r2SCAN+rVV10 gives La2S3 (Pnma) a total magnetic moment per atom of 0.00 μB/atom.
r²SCAN predicts that RaNa₂SiO₄ (P2₁/m, no. 11) has a total magnetic moment per atom of 0.00 μB/atom.
r²SCAN predicts that dipotassium pentafluoroaluminate (K₂AlF₅) (P4/mmm, no. 123) has a total magnetic moment per atom of 0.00 μB/atom.
r2SCAN+rVV10 predicts that MgRb₂SiS₄ (F222, no. 22) has a total magnetic moment per atom of 0.00 μB/atom.
r2SCAN+rVV10 predicts that HfScBr₄F₂ (P1̄, no. 2) has a total magnetic moment per atom of 0.00 μB/atom.
r²SCAN predicts that KB₂PO₆ (P2₁, no. 4) has a total magnetic moment per atom of 0.00 μB/atom.
r2SCAN+rVV10 gives ScHoO₂Br₂ (P4mm, no. 99) (remark: 4f moments left out) a total magnetic moment per atom of 0.00 μB/atom.
r²SCAN predicts that CuAg₂NaF₆ (P2₁, no. 4) has a total magnetic moment per atom of 0.00 μB/atom.
PBE predicts that Cs5GdS4 (C2/c) has a total magnetic moment per atom of 0.70 μB/atom.
PBE0 predicts that TlNaCs₂H₆ (Fm3̄m, no. 225) has a total magnetic moment per atom of 0.00 μB/atom.
r²SCAN predicts that RbTe (Pbam) has a total magnetic moment per atom of 0.00 μB/atom.
r²SCAN gives Ac4O5Te (I-4m2) a total magnetic moment per atom of 0.00 μB/atom.
r2SCAN+D4 gives N₂IO₆Br (C2, no. 5) a total magnetic moment per atom of 0.00 μB/atom.
r²SCAN predicts that Pd₂LiF₅ (I4₁/amd, no. 141) has a total magnetic moment per atom of 0.00 μB/atom.
PBE gives terbium scandate (TbScO₃) (Pnma, no. 62) (remark: 4f moments left out) a total magnetic moment per atom of 0.00 μB/atom.
r²SCAN predicts that Cd₇Ni₂Ba₈ (I4/mmm, no. 139) has a total magnetic moment per atom of 0.00 μB/atom.
r²SCAN predicts that CoBaRaF₆ (I4mm, no. 107) has a total magnetic moment per atom of 0.00 μB/atom.
r²SCAN gives Fe₆Mn₆Tm (Cm, no. 8) (remark: 4f moments left out) a total magnetic moment per atom of 0.99 μB/atom.
r2SCANh gives LiCaP (Pnma) a total magnetic moment per atom of 0.00 μB/atom.
r2SCAN+rVV10 gives barium magnesium carbonate (BaMg(CO₃)₂) (R3̄, no. 148) a total magnetic moment per atom of 0.00 μB/atom.
r²SCAN gives cubic rubidium tribromoplumbate (Pm3̄m, no. 221) a total magnetic moment per atom of 0.00 μB/atom.
PBE predicts that NiSc₅Si₄ (Cmcm, no. 63) has a total magnetic moment per atom of 0.00 μB/atom.
PBE predicts that SnPd₂Mg (Fm3̄m, no. 225) has a total magnetic moment per atom of 0.00 μB/atom.
r2SCAN+D4 predicts that NSe2Cl3 (P21/c) has a total magnetic moment per atom of 0.00 μB/atom.